Simulation summary

aqueous-phase rupture of the Si–H bond of SiF<sub>3</sub>-H by the OH⁻ anion, with the N(CH<sub>3</sub>)<sub>4</sub>⁺ cation, 3 more waters included explicitly, 1 mol dm⁻³ etchant with its components already associated, proceeds associatively; ωB97M-V/C-PCM//B3LYP-D4 (remark: this method missed its lab check); G<sub>rel</sub> of the 1st intermediate (adduct, T = 25 °C, referenced to separated reactants) -96.7 kJ mol⁻¹; Gibbs energy ΔG of the 2nd intermediate (addition complex) relative to the infinitely separated reactants at 25 °C -60.2 kJ mol⁻¹; Gibbs energy of the third transition state relative to the separated reactants (Si-H breaks and 3 H transfers, 25 °C) 13.5 kJ/mol; free energy of the product complex with respect to the isolated reactants at 25 °C -173.8 kJ mol⁻¹